Simulation summary

DFT (r2SCAN) run on monoclinic GaAlO3 (space group C2/m) finished: density ρ = 4.80 g/cm3, signed distance to the hull of all other phases (positive above) = 26 meV/atom, E_coh per atom = 5.66 eV/atom
rev-vdW-DF2 run on Br2F2Pt (space group P21/c, No. 14) finished: density ρ = 6.18 g/cm3
DFT (r2SCAN) run on hexagonal OZr (space group P-62m, No. 189) finished: density ρ = 6.92 g/cm3, signed distance to the hull of all other phases (positive above) = -42 meV/atom, E_coh per atom = 7.16 eV/atom, electronic density of states at the Fermi level N(E_F) = 0.02 per eV per atom
DFT (r2SCAN) run on N32ScZr23 (space group Pm, No. 6) finished: density ρ = 6.19 g/cm3, signed distance to the hull of all other phases (positive above) = 30 meV/atom, electronic density of states at the Fermi level N(E_F) = 0.13 per eV per atom
DFT (r2SCAN) run on Ca6O26P6Sr4 (space group P-1, No. 2) finished: density ρ = 3.63 g/cm3, signed distance to the hull of all other phases (positive above) = 1 meV/atom, E_coh per atom = 5.80 eV/atom
r2SCAN+rVV10 run on AgFSSr (space group P4/nmm, No. 129) finished: density ρ = 5.53 g/cm3, signed distance to the hull of all other phases (positive above) = -27 meV/atom, E_coh per atom = 4.55 eV/atom
r2SCAN+rVV10 run on Bi2NiO14Se2Te (space group P-31c, No. 163) finished: density ρ = 5.83 g/cm3, signed distance to the hull of all other phases (positive above) = 69 meV/atom, E_coh per atom = 3.86 eV/atom
HSE06+D3 run on NiInSb2 (space group I-42d) finished: density ρ = 6.96 g/cm3, signed distance to the hull of all other phases (positive above) = 372 meV/atom